First-principles data

compound & system & theory & length of the newly formed Si–O bond in the product [Å] & length of the newly formed O–H bond in the product [Å] \\
\hline
OH-terminated SiO2(101) (α-cristobalite, single silanols, 4.9 OH nm⁻²) & etch step (*O)3SiF + HCOOH(g) → (*O)2SiF(OCHO) + *OH (HCOOH breaking the Si-O back bond), 1.63 nm² cell & r2SCAN+rVV10 & 1.67 & 0.97 \\